Within r2SCAN, Li4ZnN2 (R-3m) is found to have a harmonic mean of the directional hole effective masses of 1.218 m_0.